{"formula": "Fe3CoNi2", "sg": "C2/m", "xc": "rVV10", "calculated bandgap [eV]": 0.00}
{"formula": "Sn3Ge3Se5Te", "sg": "P4mm, tetragonal", "case": "+1.6% equibiaxial strain in (001)", "xc": "GW (G0W0@r2SCAN)", "calculated bandgap [eV]": 0.51}
{"formula": "TaCrW2C3", "sg": "R3m, rhombohedral", "case": "pressurized to 12 GPa", "xc": "r2SCAN meta-GGA", "calculated bandgap [eV]": 0.00}
{"formula": "KNaSrCaI6", "sg": "R3, rhombohedral", "case": "+2% uniaxial strain parallel to [11-20]", "xc": "HSEsol", "calculated bandgap [eV]": 4.85}
{"formula": "Zr6GeSb", "sg": "Pm-3, cubic", "case": "at the lattice parameters of Nb6GeSb", "xc": "optB88-vdW", "calculated bandgap [eV]": 0.00}
{"formula": "HfRh4Zn2Si", "sg": "P4/mmm", "xc": "HSE06 hybrid DFT", "calculated bandgap [eV]": 0.00}
{"formula": "Sn3Ge4SeTe6", "sg": "C2/m", "xc": "TPSS", "calculated bandgap [eV]": 0.22}
{"formula": "AuPTe", "sg": "Cm, monoclinic", "case": "[010] axis strained by +2.4%, remaining dimensions unchanged", "xc": "WC", "calculated bandgap [eV]": 0.00}